Formula & Space group & Case & Functional & Surface energy [J/m²] \\
\hline
KMoN₂ & I-42d & (2 1 3) slab & r²SCAN & 0.67 \\